## CdSnGe2Sb4 in Cm
DFT-PBEsol results
mean distance from the Sb site to its 2 nearest neighbours: 2.699 Å